MgIrF6 [R-3] by DFT-HSE06 → calculated band gap E_g 2.11 eV
SmTiO3Cl [C2/m] by DFT-HSE06 (remark: 4f levels left out) → calculated band gap E_g 4.98 eV
Bi2Sn2S5 [P-3m1] by G0W0 with spin-orbit coupling → calculated band gap E_g 0.42 eV
NaIn2AsSe2 [I-4m2] by DFT-HSE06 → calculated band gap E_g 1.34 eV
CuGa2AsS2 [I-4m2] by DFT-HSE06 → calculated band gap E_g 1.14 eV
Li3As (lithium arsenide) [P63/mmc] by DFT-HSE06 → calculated band gap E_g 1.18 eV
GdSbI6 [R3] by DFT-HSE06 → calculated band gap E_g 3.21 eV
Si3As4 [I-42m] by DFT-r2SCAN → calculated band gap E_g 0.45 eV
Ga2GeTe [P-4m2] by DFT-HSE06 → calculated band gap E_g 0.95 eV
Mg2NbN3 [C2/c] by DFT-HSE06 → calculated band gap E_g 2.30 eV
BaZn2O3 [Pna21] by DFT-HSE06 → calculated band gap E_g 3.57 eV
AgInTeSe [I212121] by DFT-HSE06 → calculated band gap E_g 0.94 eV
AgCu7Sb8F48 [Fm-3m] by DFT-HSE06 → calculated band gap E_g 0.65 eV
2H-silicon carbide by HSEsol → calculated band gap E_g 3.06 eV; vs experiment: band gap = 3.33 eV (2H, indirect, exciton gap)
TlAg7Al8S16 [I-4] by DFT-r2SCAN → calculated band gap E_g 1.37 eV
Ag2CdGeSe4 [I-4] by DFT-HSE06 → calculated band gap E_g 1.16 eV
Sr3TlN [C2/m] by DFT-HSE06 → calculated band gap E_g 0.00 eV
MgZrNi4 [F-43m] by DFT-r2SCAN → calculated band gap E_g 0.00 eV
Ca5Si2N6 [C2/c] by DFT-HSE06 → calculated band gap E_g 3.39 eV
ordered Mg0.25Cd0.75S [P-43m] by DD-RSH-CAM with spin-orbit coupling → calculated band gap E_g 3.36 eV
CsGaS2-mC16 by an optimally tuned hybrid with spin-orbit coupling → calculated band gap E_g 5.42 eV
BaB4S7 [Pmn21] by DFT-HSE06 → calculated band gap E_g 3.71 eV
Ca5UN5 [C2/m] by DFT-HSE06 → calculated band gap E_g 1.00 eV
Sr8Y3Cu8Nb4O29(BO3) [P1] by r²SCAN+U → calculated band gap E_g 1.07 eV